DFT results

Au2AgNiIn2 (P-4m2) / r2SCAN+rVV10 / volume 20.1 Å³ per atom
SrCaPd2Ga2 (P-3m1, No. 164) / r2SCAN+SOC / volume 22.6 Å³ per atom
AlGa3N4 (Pmm2, No. 25) / r²SCAN / volume 11.1 Å³ per atom
W2Te3Se (Cm) / rVV10 / volume 25.4 Å³ per atom
HfFe5S6 (P-31m, No. 162) / optPBE-vdW (remark: not the ground state) / volume 14.2 Å³ per atom
Mn4HgSTe4 (R3m) / HSE12 (remark: not the ground state) / volume 31.3 Å³ per atom
WMo8 (I4/mmm), +1.2% biaxial strain in the (100) plane / HSE / volume 15.7 Å³ per atom
Bi2TiO5 (Cmc2_1, No. 36) / GGA-PBEsol / volume 15.1 Å³ per atom